First-principles data

| compound | space group | functional | volume per atom [A^3/atom] |
|---|---|---|---|
| CsRb2Bi | Fm-3m | SG4 | 45.8 |
| tetragonal HfIr2Si2 (hafnium iridium silicide) | I4/mmm, #139 | GGA-PBEsol | 15.2 |